{"compound": "Rh4IrAl5", "space_group": "P4/mmm", "method": "r²SCAN", "absorptive part of the interband relative permittivity at 3 eV": 12, "absorptive part of the interband relative permittivity at 5 eV": 5.5}
{"compound": "Mn4VNb3", "space_group": "No. 123", "method": "r²SCAN", "resistivity–mean free path product along the worst axis [×10⁻¹⁶ Ω m²]": 18.5, "degree of spin polarization of the current [%]": -3}
{"compound": "ZnCo2Mn", "space_group": "No. 123", "method": "r²SCAN", "bare plasma frequency ωpl [eV]": 3.33, "RMS Fermi velocity [×10⁵ m/s]": 2.04, "ρλ [×10⁻¹⁶ Ω m²]": 11.2, "lowest plasma frequency ωp [eV]": 1.85, "highest plasma frequency ωp in any direction [eV]": 3.87, "ρ0λ along the best axis [×10⁻¹⁶ Ω m²]": 8.10}
{"compound": "Ti2C", "space_group": "No. 227", "method": "r²SCAN", "absorptive part of the interband relative permittivity at 0.5 eV": 40, "absorptive part of the interband relative permittivity at 0.75 eV": 50, "absorptive part of the interband relative permittivity at 1 eV": 50, "absorptive part of the interband relative permittivity at 1.25 eV": 27, "absorptive part of the interband relative permittivity at 1.5 eV": 22, "absorptive part of the interband relative permittivity at 2 eV": 17}
{"compound": "Ga2Rh4Sc3", "space_group": "No. 164", "method": "r²SCAN", "stiffness coefficient c11 [GPa]": 238, "stiffness coefficient c12 [GPa]": 119, "stiffness coefficient c13 [GPa]": 87.8, "stiffness coefficient c33 [GPa]": 220, "stiffness coefficient c44 [GPa]": 67.5, "stiffness coefficient c14 [GPa]": -12.9}
{"compound": "double perovskite Sr2NiTeO6", "space_group": "C2/m", "method": "r²SCAN+U", "B0 [GPa]": 143}
{"compound": "Pd2IrCa8", "space_group": "No. 12", "method": "r²SCAN", "Vzz(Pd) [×10²¹ V/m²]": -2.85, "(Vxx − Vyy)/Vzz at the Pd site": 0.21, "unsigned quadrupole coupling constant (QCC) of Pd [MHz]": 45.5, "highest Pd NQR frequency [MHz]": 13.5}
{"compound": "BaCu2SnSeS3", "space_group": "P1", "method": "HSE", "theoretical minimum direct energy gap [eV]": 1.97, "theoretical Eg^SOC [eV]": 1.96, "theoretical Eg^dir (with SOC) [eV]": 1.96, "lab value": "BaCu2SnSeS3 (P31): band gap 1.8 eV"}
{"compound": "AlRuSc2", "space_group": "No. 225", "method": "r²SCAN", "cell volume per atom [Å³/atom]": 17.7}
{"compound": "CsHgInF6", "space_group": "Imma", "method": "HSE", "theoretical minimum direct energy gap [eV]": 3.96, "theoretical Eg^SOC [eV]": 3.85, "theoretical Eg^dir (with SOC) [eV]": 3.85}
{"compound": "Tc2VTi", "space_group": "No. 225", "method": "r²SCAN", "reflectance dip wavelength [nm]": 530, "reflectivity at the dip wavelength [%]": 55}
{"compound": "Nb2Ru2SbAs", "space_group": "Pm", "method": "r²SCAN", "b-axis hole effective mass [m_e]": 0.61, "hole effective mass at 8° from the a axis [m_e]": 0.73, "valence-band hole effective mass at an angle of 8° to the reciprocal axis c* [m_e]": 0.80}
{"compound": "PtBa5Sb2", "space_group": "No. 62", "method": "r²SCAN+rVV10", "total spin magnetization with SOC [μB per formula unit]": 0.26}
{"compound": "C3H6ClN3O4", "space_group": "Cmc21", "method": "HSE", "theoretical electronic band gap [eV]": 3.74}
{"compound": "Rb2H7P3O9", "space_group": "No. 2", "method": "r²SCAN", "O 2p electron count per atom (filled states)": 5.0, "O 2p-band center vs. VBM (occupied states) [eV]": -2.20}
{"compound": "MgNi3Ga2", "space_group": "P6/mmm", "method": "r²SCAN", "average Bader volume of Mg [Å^3]": 7.0, "average Bader volume of Ni [Å^3]": 16.0, "average Bader volume of Ga [Å^3]": 15.3}
{"compound": "RaHAt", "space_group": "No. 129", "method": "r²SCAN+SOC", "spin splitting of the valence band [meV]": 0.00, "coefficient α of the SOC-induced valence-band spin splitting [eV Å]": 0.00, "CB spin splitting [meV]": 0.00, "coefficient α of the linear-in-k spin splitting in the conduction band [eV Å]": 0.00}
{"compound": "Ag2CeTl2Te4", "space_group": "No. 12", "method": "r²SCAN+rVV10", "NN Ag–Te separation [Å]": 2.81, "NN Ce–Te separation [Å]": 3.09, "NN Tl–Te separation [Å]": 3.39}
{"compound": "InZn5Rh6", "space_group": "No. 71", "method": "r²SCAN", "reflectance at a wavelength of 450 nm [%]": 51, "reflectance at a wavelength of 550 nm [%]": 51, "reflectance at a wavelength of 633 nm [%]": 47, "reflectance at a wavelength of 650 nm [%]": 48}
{"compound": "Ta3ZnMg4N8", "space_group": "No. 166", "method": "r²SCAN", "Zn 3d PDOS at EF (states/eV/Zn atom)": 0.005, "Ta 5d PDOS at EF (states/eV/Ta atom)": 0.58, "N 2p PDOS at EF (states/eV/N atom)": 0.082}
{"compound": "K4O2F6", "space_group": "No. 2", "method": "r²SCAN", "electron mass parallel to the a-axis [m_e]": 7.5, "electron mass 3° off the c-axis [m_e]": 36}
{"compound": "SrZn2GaSi", "space_group": "I4mm", "method": "r²SCAN", "Zn 3d electron count per atom (filled states)": 10, "occupied Zn 3d band center relative to the Fermi level [eV]": -7.64, "Ga 4s electron count per atom (filled states)": 1.4, "occupied Ga 4s band center relative to the Fermi level [eV]": -6.73, "Ga 4p electron count per atom (filled states)": 3.2, "occupied Ga 4p band center relative to the Fermi level [eV]": -2.69}
{"compound": "MgTi", "space_group": "Pmmn", "method": "r²SCAN", "average Bader volume of Mg [Å^3]": 11.8, "average Bader volume of Ti [Å^3]": 25.1}
{"compound": "AuIrNi", "space_group": "No. 129", "method": "r²SCAN", "unsigned on-site spin magnetic moment (Ni, w/ SOC) [μB]": 0.67, "unsigned on-site spin magnetic moment (Ir, w/ SOC) [μB]": 0.29}